First-principles data

monoclinic ScGe [C2/c], Al-on-Ge substitution, 1 in 14 by r²SCAN → substitution energy 0.7 eV
tetragonal BaZrO3 [I4/mcm], Te-on-Zr substitution, 1 in 8 by r²SCAN (remark: doubtful: it includes the strain energy of another functional's geometry) → substitution energy 8.9 eV
monoclinic Hf4Zr3CN6 [Cm], O-on-N substitution (site 6 of 6), 1 in 18 by HSE (remark: doubtful: it includes the strain energy of another functional's geometry) → substitution energy -1.1 eV
triclinic Ti5O9 [P-1], Mg-on-Ti substitution (site 1 of 6), 1 in 10 by r²SCAN → substitution energy 0.1 eV
monoclinic CdHgZn2S4 [Pm], Cu-on-Cd substitution, 1 in 4 by HSE (remark: doubtful: it includes the strain energy of another functional's geometry) → substitution energy 1.4 eV
TlSe-type InGaTe2, Mn-on-In substitution, 1 in 8 by HSE (remark: doubtful: the cell's symmetry or starting geometry may have kept it from a lower structure) → substitution energy 0.9 eV
hexagonal Pd5AuIn3 [P63/mcm], Li-on-Pd substitution (14-fold site), 1 in 20 by GGA-PBEsol → substitution energy -0.2 eV
hexagonal LaAu5 [P6/mmm], Ba-on-La substitution, 1 in 6 by r²SCAN → substitution energy 0.1 eV
orthorhombic Ba5In2Sn [Fmmm], Ga-on-Sn substitution, 1 in 4 by GGA-PBEsol → substitution energy 1.2 eV
monoclinic Nb4IrPd3Si4 [Pm], Ga-on-Si substitution (site 4 of 4), 1 in 8 by optB88-vdW (remark: doubtful: it includes the strain energy of another functional's geometry) → substitution energy 0.7 eV
Ti2GaN MAX phase, Ge-on-Ga substitution, 1 in 8 by r2SCAN+rVV10 → substitution energy 0.0 eV
ZrTa4 [I4/m], Sc substituting for Ta, 1 in 20 by PET-MAD-S 1.6 (machine-learned potential) → substitution energy 0.3 eV
tetragonal NiCu3 [P4/mmm], Li-on-Cu substitution (next to 8 Cu and 4 Ni), 1 in 24 by r2SCAN+rVV10 (remark: doubtful: it includes the strain energy of another functional's geometry) → substitution energy 0.1 eV
trigonal SrPt2B [P3212], N-on-B substitution, 1 in 9 by GGA-PBEsol → substitution energy 1.4 eV
CsC [Pnma], B substituting for C (6-fold site), 1 in 16 by r2SCAN+D3(BJ)-ATM → substitution energy 2.2 eV
triclinic Ti3Se [P1], Te-on-Se substitution, 1 in 8 by HSE → substitution energy 1.3 eV